With HSE06 hybrid DFT, we obtain for CdGa4P4S (Cm) a net moment of 0.0 μB/atom.

Calculations on YZrSn (P4/nmm) with r2SCAN meta-GGA (remark: the magnetic order is undecided) yield a net moment of 0.0 μB/atom.

With HSE06 hybrid DFT, we obtain for AlSe3Y (P21/c) a net moment of 0.0 μB/atom.

Calculations on B2Rh2Sr (Fddd) with r2SCAN meta-GGA yield a net moment of 0.0 μB/atom.

With r2SCAN meta-GGA, we obtain for BaO4Tm2 (Cmcm) (remark: 4f moments left out) a net moment of 0.0 μB/atom.

With r2SCAN+D4, we obtain for LaS5 (Cmcm) a net moment of 0.0 μB/atom.

Calculations on AgGaMg2S4 (I-42m) with r2SCANh yield a net moment of 0.0 μB/atom.

With rev-vdW-DF2, we obtain for In2Mg2S5 (P-3m1) a net moment of 0.0 μB/atom.

Calculations on Nd5O12V2 (C2/m) with r2SCAN meta-GGA (remark: 4f moments left out; the magnetic order is undecided) yield a net moment of 0.0 μB/atom.

With optB86b-vdW, we obtain for CdP2 (P63/mmc) a net moment of 0.0 μB/atom.

With r2SCAN meta-GGA, we obtain for Cu4HgSc (F-43m) a net moment of 0.0 μB/atom.

Calculations on Cu2Se3SnTeZn (Cm) with r2SCAN meta-GGA yield a net moment of 0.0 μB/atom.

With r2SCAN meta-GGA, we obtain for AlAu (Pnma) a net moment of 0.0 μB/atom.

With r2SCAN0, we obtain for F7PbTa (P21/m) a net moment of 0.0 μB/atom.

Calculations on AgCl4CsCu2 (I222) with r2SCAN+rVV10 yield a net moment of 0.0 μB/atom.

Calculations on BCaIr (Cmce) with r2SCAN meta-GGA yield a net moment of 0.0 μB/atom.